Computed values

scalar-relativistic LDA run on pair of neutral He and Co atoms in vacuum, lowest potential curve found, separated-atom asymptote set to zero (remark: not checked against measurements) finished: E_int at R = 0.6 Å = 65.56 eV, E_int at R = 0.7 Å = 37.82 eV, E_int at R = 0.8 Å = 21.73 eV, E_int at R = 0.9 Å = 12.21 eV, E_int at R = 1 Å = 6.642 eV, E_int at R = 1.1 Å = 3.483 eV
r2SCAN+rVV10 run on HfO2 in the monoclinic P21/c structure, Sn content 3.12% of cation sites, uncompensated oxygen-vacancy content 1.56% of oxygen sites, 0 GPa, Hf31SnO63 quasirandom supercell, single configuration (remark: not checked against measurements) finished: Hill bulk modulus, BH = 176 GPa, shear modulus (Voigt–Reuss–Hill average) = 97 GPa
r2SCAN with HSE06 band edges run on polar orthorhombic HfO2 [Pca21], phosphorus replacing hafnium, Δμi = 0 for all elements, relative to the elemental phases (remark: not checked against measurements) finished: formation energy ΔEf with the Fermi level at the center of the bandgap = 7.31 eV, equilibrium charge state for a mid-gap Fermi level = 1 e
a collision-limit estimate on ωB97M-V//PBE0-D3(BJ) run on gas-phase reaction GeMe(NMe2)3 → Ge(NMe2)3 + Me (remark: not checked against measurements) finished: log10(k∞,max/s⁻¹) at 200 °C = -16.9, log10(k∞,max/s⁻¹) at 300 °C = -10.7, log10(k∞,max/s⁻¹) at 400 °C = -6.4
RPBE on rescaled r2SCAN geometries run on Ru [P63/mmc], free-standing 0.47 nm thick (10-10) film, 4 atomic planes, both surfaces ending in Ru 0.78 Å above the adjacent plane as cut (remark: this method missed its lab check on elements' work functions) finished: electron work function = 4.72 eV
optB88-vdW//rev-vdW-DF2 run on *CH3C(CH3)NH → *CH3C(CH3)N + *H over Mo(110) (remark: the same calculation in rev-vdW-DF2 missed its lab check) finished: transition-state energy relative to the adsorbed reactant = 0.60 eV, TS energy vs. gas-phase reactant = -1.48 eV
HSE06-D3(BJ)//r2SCAN+rVV10 run on amorphous Si3N4 with 4.3×10¹⁴ cm⁻² NH2 and 4.3×10¹⁴ cm⁻² NH, reaction NH2* + benzaldehyde → N=C7H6* + H2O, surface cell area 1.16 nm² (remark: r2SCAN+rVV10 missed its lab check on barriers; its edge-sharing tetrahedra may be unusually reactive; one patch of a glass that a learned potential made; the saddle may be that of another motion; the slab has a lower form) finished: ΔE‡ (from the adsorbed state) = 1.73 eV, transition-state energy referenced to the reactants at infinite separation = 0.84 eV
HSE06 on r2SCAN geometries run on a-GaZnO (Ga:Zn = 2:1), Ga atom (neighbours O at 1.81, 1.85, 1.88 and 1.94 Å; nearest metal Ga at 2.79 Å; 4.61 Å from the defect) at an O vacancy holding one H (charge 0; as H on metal; the missing O was bonded to 2 Ga and 1 Zn; nearest metals Zn at 1.9 Å, Ga at 2.0 Å, Ga at 2.5 Å, Ga at 2.7 Å and Ga at 3.2 Å) (remark: a learned potential made the glass; this form is never the stable one in HSE06) finished: s-channel spin population in the atom's projector augmented-wave sphere = 0.001 electrons, p spin population ρp inside the atom's PAW sphere = 0.000 electrons, atomic d spin population ρd within the PAW radius = 0.001 electrons
HSE06 run on N on O's site in amorphous In-Ga-Zn oxide (In:Ga:Zn = 1:1:2), at an O site originally bonded to Ga at 1.83 Å, Zn at 1.95 Å, Zn at 1.97 Å, Zn at 2.05 Å, Fermi level at the conduction band minimum, against ½N2 and ½O2 (remark: a learned potential made the glass; not checked against measurements, and a related check on crystals missed; a single hole may be bound too weakly; one site in one model) finished: formation energy in charge state 0 = 5.00 eV
PBEsol on HSE06 geometries run on m-ZrO2, interstitial hydrogen next to interstitial hydrogen, charge +1, spin 1/2, about C1 symmetry, nucleus: Zr with 7 O at 2.04 to 2.32 Å, 4.0 Å from the atom with the most spin (remark: hardly checked against measurements for such a metal; this charge is never the stable one; much of the isotropic part may be the PAW potential's error; the isotropic part is numerically unsure by about 3 MHz; the orbital term is left out, and may be large; the isotropic part lacks core polarization) finished: ⁹¹Zr isotropic hyperfine coupling constant = 6.19 MHz
RPBE run on individual W atom on the (111) surface of Ir (remark: the same calculation in r2SCAN+rVV10 missed its lab check on barriers) finished: lowest hopping diffusion barrier = 0.651 eV
ωB97M-V//ωB97X-D3(BJ) run on the gas-phase dissociation GaH3(OMe2)⁺ → GaH2(OMe2)⁺ + H (remark: not checked against measurements) finished: E_diss at 0 K = 0.02 eV